Formula; Symmetry; Theory; Pugh ratio (K/G); Longitudinal sound velocity [km/s]; Shear sound velocity [km/s]; Debye-averaged speed of sound [km/s]; θD [K]; Minimum lattice thermal conductivity [W/m·K]; expt.
Pb5Ge3O11; P3; DFT-r2SCAN; 1.64; 3.06; 1.78; 1.97; 227; 0.55; longitudinal speed of sound 3.01 km/s, transverse speed of sound 1.795 km/s (trigonal, single crystal, 298 K, Hill average of single-crystal constants, adiabatic, ultrasonic pulse)